Computed values

Formula; Space group; Functional; Result
YRu2Si2; No. 139; r²SCAN; "square root of the Fermi-surface average of v_F² 5.86 10⁵ m/s; ω_p (E ∥ a) 4.24 eV; plasma energy along the b direction 4.24 eV; c-axis plasma energy ħω_p 5.54 eV"
TiFeOs2Al2; Cmmm; r²SCAN; "square root of the Fermi-surface average of v_F² 3.29 10⁵ m/s; ω_p (E ∥ a) 1.86 eV; plasma energy along the b direction 3.60 eV; c-axis plasma energy ħω_p 3.85 eV"
ScOs5Al7; No. 107; r²SCAN; "square root of the Fermi-surface average of v_F² 3.42 10⁵ m/s; ω_p (E ∥ a) 3.52 eV; plasma energy along the b direction 3.52 eV; c-axis plasma energy ħω_p 2.11 eV"
Ru5GaAl7; No. 107; r²SCAN; "square root of the Fermi-surface average of v_F² 6.26 10⁵ m/s; ω_p (E ∥ a) 4.37 eV; plasma energy along the b direction 4.37 eV; c-axis plasma energy ħω_p 2.02 eV"
Sc2NiAl8; No. 123; r²SCAN; "square root of the Fermi-surface average of v_F² 7.21 10⁵ m/s; ω_p (E ∥ a) 5.52 eV; plasma energy along the b direction 5.52 eV; c-axis plasma energy ħω_p 3.03 eV"
HfNi3Cu2; R3m; r²SCAN; square root of the Fermi-surface average of v_F² 3.47 10⁵ m/s
TcAl2; No. 139; r²SCAN; "square root of the Fermi-surface average of v_F² 3.32 10⁵ m/s; ω_p (E ∥ a) 3.55 eV; plasma energy along the b direction 3.55 eV; c-axis plasma energy ħω_p 3.84 eV"
MnAl; Pmma; r²SCAN; "square root of the Fermi-surface average of v_F² 3.17 10⁵ m/s; ω_p (E ∥ a) 2.93 eV; plasma energy along the b direction 3.05 eV; c-axis plasma energy ħω_p 2.71 eV"